First-principles data

HSE06+D3 predicts that Pt2S3Se3Ti (P3m1) (+1.6% biaxial strain in (0001), no Poisson relaxation) has a calculated lowest direct bandgap of 0.927 eV, a strain energy per atom of 6.221 meV atom⁻¹ and a direction-averaged in-plane stress σ_ip (positive for tension) of 3.043 GPa.
GGA-PBEsol gives Hf2Si4TiZr (Pm) a formation energy from the elements of -0.9 eV atom⁻¹.
SevenNet-0 (machine-learned potential) gives Fe3N2 (R-3c) a wavenumber of the lowest-lying optical phonon at the Brillouin zone centre (negative if imaginary) of 58.57 cm-1.
SevenNet-l3i5 (machine-learned potential) gives Ge3Si3Sn2 (Amm2) a wavenumber of the lowest-lying optical phonon at the Brillouin zone centre (negative if imaginary) of 65.74 cm-1.
GGA-PBEsol gives GeH6Sr (R-3m) a bulk modulus K of 44 GPa.
GGA-PBEsol predicts that Fe5PdPt4 (Pmmm) (at 12 GPa) has a volume of 13 A^3/atom.
AM05 gives Li3N (P6/mmm) (under biaxial strain of +1% in the (0001) plane) (remark: doubtful) an average high-frequency dielectric constant of 5.948 and a long-wavelength refractive index n_∞ averaged over polarisation directions of 2.439. When unstrained Li3N (P6/mmm) is measured, the refractive index is 2.12 (at 589 nm).
r²SCAN gives As3Ga4Sb (P-4m2) a volume of 24 A^3/atom.
HSE12 predicts that AlFe14Pb (Cmmm) (at the lattice parameters of Fe14AlGe) has a calculated energy gap of 0.0 eV.
GGA-PBEsol predicts that CdLaNi (P-62m) (at the lattice parameters of LaNiIn) has a DOS near E_F (about ±0.2 eV) of 0.722 states/eV per atom.
r²SCAN predicts that Ag4Ge2S4TeSe (Cm) (-1% biaxial strain in the (001) plane) has a longest Ag bond length in the first coordination shell of 2.801 Å and a perpendicular strain ε_⊥ along the (001) normal of 0.997 %.
HSE predicts that Cu2HgS4Sb (I-42m) has a calculated energy gap of 0.0 eV.
PBEsol+DMFT gives Co3NiPd2Sn2 (P-4m2) a maximum long-time d-shell magnetic moment in the paramagnetic phase of 1.290 Bohr magnetons, a max. d-shell μ_inst of 1.728 Bohr magnetons and a ratio of the quasiparticle effective mass to the band mass of 3.664.
r²SCAN predicts that C3Cr2Y2 (C2/m) (under biaxial strain of +1% in the (001) plane) has a longest C bond length in the first coordination shell of 1.966 Å and a perpendicular strain ε_⊥ along the (001) normal of -0.852 %.
SevenNet-0 (machine-learned potential) gives Nb2Pd3Ag (P4mm) (remark: without LO-TO splitting) a highest phonon wavenumber at q = 0 (without LO–TO splitting) of 192 cm-1.
PET-OMat-S+D3(BJ) (machine-learned potential) gives TiS3 (P21/m) (+3.6% shear strain between [100] and [010]) a strain energy per atom of 2.407 meV atom⁻¹ and a τ of 1.203 GPa.